First-principles data

Within HISS, MgHg3SeTe3 (R3m) is found to have a computed electronic band gap of 0.50 eV.

Within r2SCAN, Nb₂Ru (P4/mmm, #123) is found to have a mean atomic volume of 16.5 Å³/atom.